wolfram in Im-3m, under a constant hydrostatic tension of 2 GPa, in shear on (112) along [-1-11], other stresses relaxed, stress and strain counted from the hydrostatic state by r2SCAN meta-GGA → shortest W-W distance (among the unstrained crystal's neighbours, at the highest stress) 2.67 Å, longest W-W distance (among the unstrained crystal's neighbours, at the highest stress) 3.47 Å